one fluorine atom introduced into the amorphous Al60Ti40 structure, in one cell, at the highest saddle of the easiest endless path, with nearby atoms Al 1.84, Ti 2.12, Al 2.20 Å away / r2SCAN (remark: a learned potential made the glass) / imaginary vibrational frequency of F in the fixed host (lowest of three modes) 166 cm⁻¹ / vibrational frequency of F in the fixed host (middle of three modes) 183 cm⁻¹ / vibrational frequency of F in the fixed host (highest of three modes) 355 cm⁻¹